Computed values

According to GGA-PBE, IrNi3 in R-3m, rhombohedral has a cell volume per atom of 12.2 Å3/atom.

At the GGA-PBEsol level, Cu4O2SeS in P2_1, monoclinic (m/n superlattice, m = 2, n = 2) shows an electronic density of states near the Fermi level (within about 0.4 eV) of 0.418 states/eV per atom.

According to GGA-PBEsol, BaSrTaSnO6 in P4mm (1 + 1 superlattice) has an electronic density of states near the Fermi level (within about 0.4 eV) of 0.247 states/eV per atom.

According to PET-OMAD-S (machine-learned potential), In2PAs in P-4m2 has an elastic tensor component C44 of 37.69 GPa, a Poisson's ratio (Voigt–Reuss–Hill average) of 0.295, a calculated Vickers hardness (empirical relation) of 4.239 GPa, a vL (polycrystal) of 4.306 km s⁻¹, a transverse sound velocity vt of the polycrystalline aggregate of 2.323 km s⁻¹ and a Debye temperature derived from elastic moduli of 258.1 K.

At the revPBE+D3(BJ)+SOC level, an atomically thin sheet of Cd2AsI (bilayer, 180° twist, I on top of As) (remark: doubtful) shows an EA of 3.81 eV.

At the PET-OMAD-S (machine-learned potential) level, K2PtC2 in P-3m1, trigonal shows a formation energy of -0.03 eV atom⁻¹.

According to r2SCAN+D3(BJ)-ATM, LaScNb2O8 in Cm (remark: doubtful: it includes the strain energy of another functional's geometry) has a formation energy of -3.31 eV atom⁻¹.

According to PET-MAD-S 1.6 (machine-learned potential), ZnSnSbAs in I212121 (1 + 1 superlattice) has a shear modulus (VRH average) of 27.43 GPa, a modulus of elasticity (Hill average) of 69.81 GPa, a highest phonon frequency at q = 0 for the cell used in the calculation of 221.4 1/cm, a Poisson's ratio (Voigt–Reuss–Hill average) of 0.272, a vL (polycrystal) of 3.959 km s⁻¹ and a transverse sound velocity vt of the polycrystalline aggregate of 2.214 km s⁻¹.

At the PW91 level, HfSnO4 in P2_1/c, monoclinic shows a calculated band gap of 2.42 eV.

At the revPBE level, a sheet of VSSe (two layers, turned 180°, Se over Se) shows a magnetization M of 0.20 Bohr magnetons per atom.

At the RPBE level, PdIr in P-6m2, hexagonal (m/n superlattice, m = 1, n = 1) shows an electronic density of states near the Fermi level (within about 0.4 eV) of 1.698 states/eV per atom.

According to GGA-PBE, Al3SbAs2 in P3m1 has a D_calc of 3.797 g cm⁻³, an average nearest-neighbor distance ⟨dNN⟩ of 2.515 Å, a cell length a of 4.171 Å, a unit cell dimension c of 10.23 Å and an Al–neighbour distance averaged over the 4 closest atoms of 2.557 Å.

At the GGA-PBEsol level, GaInO3 II shows a CBM effective mass of 0.19 m_0.

At the r2SCAN meta-GGA level, a sheet of WSeTe (two layers, parallel, Te over W) (remark: doubtful) shows an EA of 4.65 eV.

At the PET-OMat-S (machine-learned potential) level, Cu2MnSnSe2S2 in P-42_1m, tetragonal (m/n superlattice, m = 2, n = 2) shows a shear modulus (VRH average) of 21.46 GPa, a modulus of elasticity (Hill average) of 57.42 GPa, a Poisson's ratio (Voigt–Reuss–Hill average) of 0.338, a vL (polycrystal) of 4.244 km s⁻¹, a transverse sound velocity vt of the polycrystalline aggregate of 2.099 km s⁻¹ and a Debye temperature derived from elastic moduli of 249.3 K.

According to r2SCAN+rVV10, FeRuCo3Ni3 in P-4m2 (1 + 1 superlattice) has an electronic density of states near the Fermi level (within about 0.4 eV) of 0.731 states/eV per atom, an electron spin polarization in an energy window around EF of -43.16 % and a largest atomic spin magnetic moment of 3.019 μ_B.